DFT results

Formula; Theory; Remark; E_HOMO − E_VBM,bulk [eV]; Lowest unoccupied level relative to the bulk CBM [eV]
Σ29 (730)[001] symmetric tilt grain boundary in diamond-cubic Si; DFT-PBEsol; from thin grains and few k-points, so it can be tenths of an eV off; -0.11; 0.14
(1̄21) twin boundary in the monoclinic phase of HfO₂; DFT-PBEsol; "from thin grains and few k-points, so it can be tenths of an eV off; the two grains' band edges are offset, which narrows the gap"; -0.05; -0.14